formula	symmetry	theory	remark	theoretical Eg^dir [eV]
KTl2ScF6 (potassium thallium scandium fluoride)	I4/m	DFT-HSE06	-	5.51
SmO2H	P6_3mc	vdW-DF-cx	4f levels left out	4.09